Computed values

DFT-PBEsol gives SnCdSeTe in Pmm2, #25 (remark: without LO-TO splitting) a highest optical phonon frequency at Γ of 140 cm^-1. DFT-PBE gives B1 calcium sulphide (biaxial ε∥ = +0.75%, (001) plane) (remark: doubtful) an effective mass of electrons of 0.44 m0. HSE06@PBE gives rutile hafnium dioxide a calculated bandgap of 5.73 eV. Experimentally, HfO2 (phase not stated) has a band gap of 5.6 eV. PBE+D3(BJ) predicts that ordered Ga₀.₅Al₁.₅O₃ in R-3, #148 (remark: doubtful: it includes the strain energy of another functional's geometry) has a formation energy of -2.80 eV atom⁻¹. r2SCAN+rVV10 predicts that TaSbO₅ in Pm, #6 has a calculated smallest direct gap of 2.236 eV. MACE-MPA-0+D3(BJ) (machine-learned potential) predicts that NaBiHf₂O₆ in I-42m, #121 has a formation energy of -2.87 eV atom⁻¹. PBE+U gives Tl₂CoSiO₄ in Pc, #7 a mean atomic volume of 15.8 Å^3/atom. DFT-PBEsol predicts that Cd₅S₂SeTe₂ in R3m, #160 (biaxial ε∥ = -2%, (0001) plane) has a mean atomic volume of 28.4 Å^3/atom. DFT-PBEsol predicts that Ti₃CN₂ in P-3m1, #164 (+1.6% equibiaxial strain in (0001), other strain components zero) has a density of states within about 0.2 eV of the Fermi energy of 0.405 states/eV per atom. PET-OMat-S (machine-learned potential) gives ordered Ge₁.₅Si₁.₅N₄ in C2, #5 (biaxial ε∥ = +2.4%, (010) plane) a mean atomic volume of 10.9 Å^3/atom. LAK gives MoVP2I2 in P-6m2 (remark: doubtful: it includes the strain energy of another functional's geometry) a formation energy of -0.09 eV atom⁻¹. MACE-MPA-0+D3(BJ) (machine-learned potential) predicts that B6Sb5N in P31m has an incompressibility of 115 GPa.